Relaxed structures from a DFT study of S on Ir's site at the 1/2⟨110⟩ 60° dislocation in Ir (Fm-3m)

They can include metastable forms and reference structures, such as a clean host or a free molecule. Learned potentials proposed many of the starting structures, and made any amorphous part.

The defect in the dipole's cell (Ir629S), relaxed in PBEsol with the first 420 atoms held:
630
Lattice="41.2196 0 -0.6772 1.2199 26.5685 0.7014 0 0 8.1259" pbc="T T T"
Ir 34.02 0.874 -0.262
Ir 29.19 1.041 -0.292
Ir 24.336 1.26 -0.314
Ir 35.643 3.057 -0.193
Ir 30.854 3.17 -0.224
Ir 26.027 3.374 -0.24
Ir 32.51 5.323 -0.163
Ir 27.737 5.492 -0.171
Ir 22.82 5.698 -0.175
Ir 37.247 5.254 -0.142
Ir 34.148 7.5 -0.118
Ir 38.822 7.468 -0.115
Ir 29.502 7.641 -0.119
Ir 24.94 7.872 -0.109
Ir 20.484 8.04 -0.073
Ir 35.735 9.694 -0.085
Ir 40.367 9.702 -0.11
Ir 31.114 9.81 -0.072
Ir 26.536 10.019 -0.053
Ir 37.292 11.902 -0.063
Ir 16.011 7.983 0.024
Ir 21.998 10.23 -0.01
Ir 32.693 11.983 -0.032
Ir 28.119 12.183 -0.007
Ir 23.564 12.403 0.025
Ir 34.266 14.157 0.003
Ir 29.71 14.351 0.036
Ir 17.475 10.246 0.074
Ir 19.005 12.484 0.07
Ir 25.146 14.57 0.064
Ir 15.953 14.682 0.139
Ir 20.551 14.695 0.09
Ir 31.289 16.51 0.081
Ir 26.728 16.74 0.107
Ir 22.118 16.889 0.12
Ir 32.864 18.65 0.14
Ir 12.946 10.178 0.213
Ir 14.444 12.432 0.158
Ir 28.342 18.902 0.157
Ir 23.715 19.074 0.159
Ir 30.177 21.048 0.21
Ir 25.382 21.24 0.206
Ir 11.497 7.925 0.259
Ir 31.897 23.159 0.285
Ir 27.056 23.379 0.269
Ir 28.732 25.497 0.338
Ir 23.893 25.694 0.313
Ir 8.376 9.992 0.387
Ir 33.594 25.281 0.363
Ir 2.274 7.549 0.544
Ir 6.922 7.704 0.468
Ir 3.773 9.811 0.503
Ir 0.762 5.301 0.563
Ir 5.506 5.436 0.586
Ir 8.803 3.365 0.669
Ir 10.305 5.602 0.677
Ir 12.145 1.304 0.775
Ir 17.028 1.386 0.948
Ir 13.699 3.519 0.879
Ir 21.9 1.357 1.022
Ir 18.641 3.585 1.041
Ir 31.609 0.943 1.074
Ir 26.766 1.15 1.052
Ir 33.252 3.097 1.143
Ir 28.447 3.265 1.122
Ir 23.597 3.489 1.104
Ir 15.245 5.711 1.092
Ir 34.88 5.274 1.2
Ir 39.614 5.263 1.228
Ir 30.131 5.398 1.186
Ir 25.317 5.599 1.183
Ir 20.22 5.746 1.175
Ir 36.484 7.469 1.239
Ir 41.159 7.496 1.235
Ir 31.819 7.558 1.235
Ir 27.206 7.746 1.238
Ir 18.258 8.008 1.315
Ir 22.705 7.995 1.259
Ir 33.421 9.737 1.276
Ir 38.051 9.682 1.26
Ir 28.818 9.905 1.289
Ir 24.265 10.141 1.319
Ir 34.992 11.925 1.309
Ir 30.401 12.073 1.334
Ir 19.733 10.259 1.379
Ir 25.842 12.299 1.363
Ir 21.284 12.469 1.398
Ir 31.987 14.239 1.375
Ir 27.432 14.466 1.405
Ir 22.851 14.649 1.43
Ir 33.558 16.403 1.414
Ir 13.752 7.978 1.495
Ir 15.216 10.219 1.49
Ir 16.726 12.467 1.462
Ir 13.652 14.636 1.533
Ir 18.251 14.704 1.465
Ir 29.015 16.632 1.451
Ir 24.428 16.827 1.468
Ir 15.171 16.891 1.512
Ir 19.802 16.921 1.481
Ir 30.62 18.785 1.506
Ir 26.037 19 1.513
Ir 16.707 19.131 1.51
Ir 21.382 19.122 1.511
Ir 18.272 21.353 1.531
Ir 15.081 23.522 1.514
Ir 12.154 12.372 1.579
Ir 32.638 20.94 1.566
Ir 27.77 21.151 1.564
Ir 23.007 21.306 1.554
Ir 29.471 23.274 1.63
Ir 24.653 23.467 1.613
Ir 19.867 23.557 1.579
Ir 16.652 25.742 1.564
Ir 21.483 25.749 1.647
Ir 9.222 7.81 1.74
Ir 10.664 10.097 1.656
Ir 31.159 25.386 1.703
Ir 26.309 25.604 1.682
Ir 6.079 9.893 1.807
Ir 3.131 5.362 1.928
Ir 4.603 7.618 1.871
Ir 1.461 9.747 1.895
Ir 7.892 5.521 1.958
Ir 11.224 3.461 2.081
Ir 14.583 1.353 2.225
Ir 19.468 1.397 2.347
Ir 16.165 3.555 2.34
Ir 12.782 5.647 2.277
Ir 34.02 0.874 2.447
Ir 29.19 1.041 2.416
Ir 24.336 1.26 2.395
Ir 21.138 3.581 2.435
Ir 35.643 3.057 2.515
Ir 30.854 3.17 2.485
Ir 26.027 3.374 2.469
Ir 32.51 5.323 2.546
Ir 27.737 5.492 2.538
Ir 17.706 5.741 2.507
Ir 22.82 5.698 2.534
Ir 37.247 5.254 2.567
Ir 34.148 7.5 2.59
Ir 38.822 7.468 2.594
Ir 29.502 7.641 2.589
Ir 24.94 7.872 2.6
Ir 20.484 8.04 2.636
Ir 35.735 9.694 2.624
Ir 40.367 9.702 2.598
Ir 31.114 9.81 2.636
Ir 37.292 11.902 2.645
Ir 16.011 7.983 2.732
Ir 26.536 10.019 2.656
Ir 21.998 10.23 2.698
Ir 32.693 11.983 2.677
Ir 28.119 12.183 2.702
Ir 23.564 12.403 2.733
Ir 34.266 14.157 2.712
Ir 29.71 14.351 2.745
Ir 17.475 10.246 2.783
Ir 19.005 12.484 2.778
Ir 25.146 14.57 2.772
Ir 15.953 14.682 2.848
Ir 20.551 14.695 2.799
Ir 31.289 16.51 2.79
Ir 26.728 16.74 2.816
Ir 17.486 16.921 2.847
Ir 22.118 16.889 2.828
Ir 32.864 18.65 2.849
Ir 12.946 10.178 2.922
Ir 14.444 12.432 2.867
Ir 28.342 18.902 2.866
Ir 14.371 19.093 2.871
Ir 19.045 19.142 2.863
Ir 23.715 19.074 2.867
Ir 30.177 21.048 2.919
Ir 25.382 21.24 2.915
Ir 15.905 21.333 2.87
Ir 20.639 21.343 2.898
Ir 17.475 23.554 2.904
Ir 14.233 25.7 2.857
Ir 11.497 7.925 2.968
Ir 31.897 23.159 2.993
Ir 27.056 23.379 2.977
Ir 22.258 23.529 2.953
Ir 28.732 25.497 3.046
Ir 23.893 25.694 3.022
Ir 19.07 25.762 2.969
Ir 8.376 9.992 3.096
Ir 33.594 25.281 3.072
Ir 6.922 7.704 3.177
Ir 3.773 9.811 3.212
Ir 0.762 5.301 3.272
Ir 5.506 5.436 3.295
Ir 2.274 7.549 3.253
Ir 8.803 3.365 3.377
Ir 10.305 5.602 3.386
Ir 12.145 1.304 3.484
Ir 13.699 3.519 3.587
Ir 17.028 1.386 3.657
Ir 21.9 1.357 3.731
Ir 18.641 3.585 3.749
Ir 31.609 0.943 3.783
Ir 26.766 1.15 3.761
Ir 28.447 3.265 3.831
Ir 23.597 3.489 3.813
Ir 15.245 5.711 3.801
Ir 33.252 3.097 3.852
Ir 34.88 5.274 3.908
Ir 39.614 5.263 3.937
Ir 30.131 5.398 3.894
Ir 25.317 5.599 3.892
Ir 20.22 5.746 3.883
Ir 36.484 7.469 3.947
Ir 41.159 7.496 3.944
Ir 31.819 7.558 3.943
Ir 27.206 7.746 3.947
Ir 18.258 8.008 4.023
Ir 22.705 7.995 3.968
Ir 33.421 9.737 3.985
Ir 38.051 9.682 3.968
Ir 28.818 9.905 3.998
Ir 24.265 10.141 4.028
Ir 34.992 11.925 4.018
Ir 30.401 12.073 4.043
Ir 19.733 10.259 4.088
Ir 25.842 12.299 4.071
Ir 21.284 12.469 4.106
Ir 31.987 14.239 4.084
Ir 27.432 14.466 4.114
Ir 22.851 14.649 4.139
Ir 33.558 16.403 4.122
Ir 13.752 7.978 4.203
Ir 15.216 10.219 4.199
Ir 16.726 12.467 4.17
Ir 13.652 14.636 4.241
Ir 18.251 14.704 4.174
Ir 29.015 16.632 4.16
Ir 24.428 16.827 4.177
Ir 15.171 16.891 4.221
Ir 19.802 16.921 4.19
Ir 30.62 18.785 4.215
Ir 26.037 19 4.222
Ir 16.707 19.132 4.218
Ir 21.382 19.122 4.219
Ir 18.272 21.353 4.239
Ir 15.081 23.522 4.222
Ir 12.154 12.372 4.288
Ir 32.638 20.94 4.275
Ir 27.77 21.151 4.273
Ir 23.007 21.306 4.263
Ir 29.471 23.274 4.339
Ir 24.653 23.467 4.322
Ir 19.867 23.557 4.287
Ir 16.652 25.742 4.273
Ir 9.222 7.81 4.449
Ir 10.664 10.097 4.365
Ir 31.159 25.386 4.411
Ir 26.309 25.604 4.39
Ir 21.483 25.749 4.355
Ir 6.079 9.893 4.516
Ir 3.131 5.362 4.637
Ir 4.603 7.618 4.579
Ir 1.461 9.747 4.604
Ir 7.892 5.521 4.667
Ir 11.224 3.461 4.79
Ir 14.583 1.353 4.933
Ir 16.165 3.555 5.048
Ir 12.782 5.647 4.985
Ir 29.19 1.041 5.125
Ir 24.336 1.26 5.103
Ir 19.468 1.397 5.056
Ir 21.138 3.581 5.144
Ir 34.02 0.874 5.156
Ir 35.643 3.057 5.224
Ir 30.854 3.17 5.194
Ir 26.027 3.374 5.178
Ir 27.737 5.492 5.246
Ir 17.706 5.741 5.216
Ir 22.82 5.698 5.243
Ir 32.51 5.323 5.254
Ir 37.247 5.254 5.275
Ir 34.148 7.5 5.299
Ir 38.822 7.468 5.302
Ir 29.502 7.641 5.298
Ir 24.94 7.872 5.308
Ir 20.484 8.04 5.344
Ir 35.735 9.694 5.333
Ir 40.367 9.702 5.307
Ir 31.114 9.81 5.345
Ir 16.011 7.983 5.441
Ir 26.536 10.019 5.365
Ir 21.998 10.23 5.407
Ir 37.292 11.902 5.354
Ir 32.693 11.983 5.385
Ir 28.119 12.183 5.411
Ir 23.564 12.403 5.442
Ir 34.266 14.157 5.42
Ir 17.475 10.246 5.492
Ir 19.005 12.484 5.487
Ir 29.71 14.351 5.454
Ir 25.146 14.57 5.481
Ir 20.551 14.695 5.508
Ir 31.289 16.51 5.499
Ir 26.728 16.74 5.525
Ir 22.118 16.889 5.537
Ir 12.946 10.178 5.63
Ir 14.444 12.432 5.576
Ir 15.953 14.682 5.556
Ir 17.486 16.921 5.556
Ir 32.864 18.65 5.557
Ir 28.342 18.902 5.574
Ir 14.371 19.093 5.58
Ir 19.045 19.142 5.572
Ir 23.715 19.074 5.576
Ir 30.177 21.048 5.628
Ir 25.382 21.24 5.623
Ir 15.905 21.333 5.579
Ir 20.639 21.343 5.607
Ir 17.475 23.554 5.613
Ir 14.233 25.7 5.565
Ir 11.497 7.925 5.676
Ir 31.897 23.159 5.702
Ir 27.056 23.379 5.686
Ir 22.258 23.529 5.662
Ir 23.893 25.694 5.73
Ir 19.07 25.762 5.678
Ir 8.376 9.992 5.804
Ir 33.594 25.281 5.78
Ir 28.732 25.497 5.755
Ir 6.922 7.704 5.885
Ir 3.773 9.811 5.921
Ir 0.762 5.301 5.981
Ir 5.506 5.436 6.003
Ir 2.274 7.549 5.961
Ir 8.803 3.365 6.086
Ir 10.305 5.602 6.094
Ir 12.145 1.304 6.192
Ir 13.699 3.519 6.296
Ir 17.028 1.386 6.366
Ir 21.9 1.357 6.439
Ir 31.609 0.943 6.492
Ir 26.766 1.15 6.47
Ir 28.447 3.265 6.539
Ir 23.597 3.489 6.521
Ir 18.641 3.585 6.458
Ir 15.245 5.711 6.509
Ir 33.252 3.097 6.561
Ir 34.88 5.274 6.617
Ir 39.614 5.263 6.645
Ir 30.131 5.398 6.603
Ir 25.317 5.599 6.6
Ir 20.22 5.746 6.592
Ir 36.484 7.469 6.656
Ir 41.159 7.496 6.652
Ir 31.819 7.558 6.652
Ir 27.206 7.746 6.655
Ir 18.258 8.008 6.732
Ir 22.705 7.995 6.677
Ir 33.421 9.737 6.694
Ir 38.051 9.682 6.677
Ir 28.818 9.905 6.707
Ir 24.265 10.141 6.737
Ir 34.992 11.925 6.726
Ir 19.733 10.259 6.796
Ir 30.401 12.073 6.752
Ir 25.842 12.299 6.78
Ir 21.284 12.469 6.815
Ir 31.987 14.239 6.792
Ir 27.432 14.466 6.823
Ir 22.851 14.649 6.848
Ir 33.558 16.403 6.831
Ir 13.752 7.978 6.912
Ir 15.216 10.219 6.908
Ir 16.726 12.467 6.879
Ir 18.251 14.704 6.882
Ir 29.015 16.632 6.869
Ir 24.428 16.827 6.886
Ir 15.171 16.891 6.929
Ir 19.802 16.921 6.899
Ir 30.62 18.785 6.923
Ir 26.037 19 6.931
Ir 16.707 19.132 6.927
Ir 21.382 19.122 6.928
Ir 18.272 21.353 6.948
Ir 15.081 23.522 6.931
Ir 12.154 12.372 6.997
Ir 13.652 14.636 6.95
Ir 32.638 20.94 6.983
Ir 27.77 21.151 6.981
Ir 23.007 21.306 6.971
Ir 29.471 23.274 7.048
Ir 24.653 23.467 7.03
Ir 19.867 23.557 6.996
Ir 16.652 25.742 6.982
Ir 10.664 10.097 7.074
Ir 31.159 25.386 7.12
Ir 26.309 25.604 7.099
Ir 21.483 25.749 7.064
Ir 9.222 7.81 7.158
Ir 6.079 9.893 7.224
Ir 3.131 5.362 7.346
Ir 4.603 7.618 7.288
Ir 1.461 9.747 7.313
Ir 7.892 5.521 7.376
Ir 11.224 3.461 7.498
Ir 14.583 1.353 7.642
Ir 12.782 5.647 7.694
Ir 19.468 1.397 7.765
Ir 16.165 3.555 7.757
Ir 21.138 3.581 7.852
Ir 17.706 5.741 7.925
Ir 17.486 16.921 8.265
Ir 14.371 19.093 8.289
Ir 19.045 19.142 8.28
Ir 15.905 21.333 8.287
Ir 20.639 21.343 8.316
Ir 17.475 23.554 8.321
Ir 14.233 25.7 8.274
Ir 22.258 23.529 8.371
Ir 19.07 25.762 8.387
Ir 38.839 0.859 -0.218
Ir 40.43 3.064 -0.137
Ir 38.828 14.132 -0.051
Ir 40.347 16.383 -0.066
Ir 35.824 16.351 0.03
Ir 41.816 18.655 -0.039
Ir 37.311 18.575 0.089
Ir 11.353 14.568 0.235
Ir 35.199 20.876 0.21
Ir 40.152 20.877 0.199
Ir 9.859 12.285 0.308
Ir 36.809 23.023 0.322
Ir 6.764 14.375 0.372
Ir 41.713 23.083 0.357
Ir 38.445 25.221 0.4
Ir 5.271 12.088 0.451
Ir 2.176 14.214 0.522
Ir 3.672 16.488 0.46
Ir 2.456 0.935 0.604
Ir 3.993 3.186 0.608
Ir 0.672 11.953 0.557
Ir 7.277 1.11 0.681
Ir 36.425 0.852 1.108
Ir 38.033 3.05 1.178
Ir 39.593 11.916 1.267
Ir 36.547 14.123 1.335
Ir 41.11 14.169 1.257
Ir 38.086 16.352 1.342
Ir 2.112 25.263 1.252
Ir 39.549 18.614 1.399
Ir 5.509 23.189 1.407
Ir 6.983 25.446 1.39
Ir 35.09 18.573 1.475
Ir 12.042 19.035 1.541
Ir 8.812 21.139 1.515
Ir 13.546 21.286 1.511
Ir 10.299 23.388 1.466
Ir 11.821 25.632 1.458
Ir 10.551 16.766 1.59
Ir 7.402 18.872 1.628
Ir 37.727 20.858 1.564
Ir 7.565 12.185 1.739
Ir 9.057 14.482 1.653
Ir 5.96 16.572 1.717
Ir 39.275 23.048 1.697
Ir 34.334 23.056 1.652
Ir 36.017 25.224 1.735
Ir 4.471 14.287 1.799
Ir 40.881 25.246 1.791
Ir 0.044 0.878 1.898
Ir 1.601 3.113 1.932
Ir 2.972 12.012 1.864
Ir 1.389 16.421 1.902
Ir 2.877 18.672 1.858
Ir 4.865 1.022 2
Ir 6.396 3.271 1.99
Ir 9.717 1.22 2.073
S 3.571 20.928 2.097
Ir 1.273 20.91 2.253
Ir 38.84 0.86 2.493
Ir 40.429 3.067 2.571
Ir 40.345 16.378 2.643
Ir 3.01 23.126 2.592
Ir 38.827 14.132 2.658
Ir 35.824 16.351 2.739
Ir 41.795 18.641 2.698
Ir 4.544 25.326 2.699
Ir 37.311 18.574 2.8
Ir 7.896 23.298 2.796
Ir 12.692 23.466 2.843
Ir 9.411 25.544 2.778
Ir 11.353 14.568 2.943
Ir 12.859 16.838 2.899
Ir 9.719 18.959 2.931
Ir 35.193 20.875 2.919
Ir 40.137 20.879 2.931
Ir 6.467 21.032 2.876
Ir 11.187 21.22 2.864
Ir 9.859 12.286 3.016
Ir 8.25 16.678 3.001
Ir 36.801 23.022 3.032
Ir 6.764 14.378 3.08
Ir 5.146 18.696 3.101
Ir 41.7 23.07 3.088
Ir 38.445 25.221 3.11
Ir 5.27 12.088 3.161
Ir 2.175 14.21 3.23
Ir 3.676 16.466 3.165
Ir 2.46 0.936 3.312
Ir 3.993 3.185 3.316
Ir 0.671 11.951 3.264
Ir 7.29 1.12 3.389
Ir 36.425 0.852 3.816
Ir 38.032 3.052 3.886
Ir 39.591 11.912 3.976
Ir 36.548 14.123 4.044
Ir 41.106 14.157 3.968
Ir 2.114 25.252 3.965
Ir 38.086 16.351 4.052
Ir 39.546 18.612 4.114
Ir 5.492 23.193 4.104
Ir 6.989 25.448 4.099
Ir 35.089 18.573 4.184
Ir 12.045 19.033 4.248
Ir 8.827 21.139 4.229
Ir 13.545 21.286 4.221
Ir 10.298 23.392 4.172
Ir 11.821 25.631 4.166
Ir 10.552 16.766 4.297
Ir 7.415 18.868 4.348
Ir 4.126 20.892 4.306
Ir 37.717 20.86 4.279
Ir 7.565 12.187 4.449
Ir 9.057 14.481 4.362
Ir 5.964 16.555 4.442
Ir 39.273 23.048 4.408
Ir 34.33 23.057 4.361
Ir 36.017 25.224 4.444
Ir 4.468 14.286 4.51
Ir 40.882 25.243 4.498
Ir 0.046 0.871 4.604
Ir 1.599 3.112 4.639
Ir 2.972 12.01 4.573
Ir 1.389 16.405 4.606
Ir 2.844 18.626 4.561
Ir 4.869 1.023 4.708
Ir 6.396 3.272 4.699
Ir 9.719 1.219 4.782
Ir 1.421 20.917 4.96
Ir 38.837 0.863 5.201
Ir 40.429 3.065 5.278
Ir 38.828 14.133 5.367
Ir 35.824 16.351 5.448
Ir 40.349 16.381 5.351
Ir 41.819 18.656 5.381
Ir 3.05 23.067 5.378
Ir 4.555 25.331 5.407
Ir 37.312 18.572 5.509
Ir 7.897 23.301 5.506
Ir 9.408 25.546 5.487
Ir 12.86 16.838 5.608
Ir 9.728 18.951 5.641
Ir 35.188 20.876 5.627
Ir 40.176 20.881 5.623
Ir 6.469 21.044 5.61
Ir 11.169 21.219 5.573
Ir 12.693 23.464 5.551
Ir 9.86 12.286 5.724
Ir 11.354 14.568 5.652
Ir 8.257 16.674 5.711
Ir 36.803 23.023 5.739
Ir 6.76 14.392 5.796
Ir 5.105 18.776 5.793
Ir 41.744 23.071 5.784
Ir 38.445 25.222 5.818
Ir 5.27 12.091 5.87
Ir 2.174 14.213 5.941
Ir 3.669 16.476 5.881
Ir 2.46 0.937 6.019
Ir 3.994 3.186 6.025
Ir 0.672 11.952 5.974
Ir 7.29 1.121 6.097
Ir 36.425 0.852 6.525
Ir 38.032 3.052 6.595
Ir 39.592 11.914 6.684
Ir 41.108 14.16 6.676
Ir 2.109 25.272 6.653
Ir 36.547 14.123 6.753
Ir 38.088 16.353 6.76
Ir 39.552 18.619 6.817
Ir 5.479 23.191 6.842
Ir 6.988 25.45 6.807
Ir 35.088 18.573 6.893
Ir 8.831 21.141 6.933
Ir 13.544 21.286 6.926
Ir 10.301 23.393 6.883
Ir 11.821 25.631 6.875
Ir 10.552 16.766 7.008
Ir 7.412 18.867 7.048
Ir 12.047 19.033 6.958
Ir 37.721 20.859 6.977
Ir 4.076 20.954 7.009
Ir 9.059 14.478 7.071
Ir 5.959 16.578 7.139
Ir 39.277 23.049 7.111
Ir 34.33 23.057 7.07
Ir 7.566 12.181 7.155
Ir 4.467 14.291 7.223
Ir 36.017 25.223 7.152
Ir 40.881 25.251 7.204
Ir 0.046 0.878 7.312
Ir 1.6 3.114 7.349
Ir 2.972 12.011 7.282
Ir 1.389 16.417 7.318
Ir 2.85 18.666 7.295
Ir 4.867 1.025 7.416
Ir 6.397 3.271 7.409
Ir 9.719 1.22 7.492
Ir 1.409 20.925 7.672
Ir 2.971 23.124 8.017
Ir 4.549 25.335 8.118
Ir 7.899 23.303 8.214
Ir 9.414 25.547 8.195
Ir 12.86 16.838 8.317
Ir 9.722 18.958 8.347
Ir 6.466 21.05 8.299
Ir 11.186 21.22 8.284
Ir 12.692 23.466 8.26
Ir 8.25 16.676 8.419
Ir 5.125 18.78 8.483
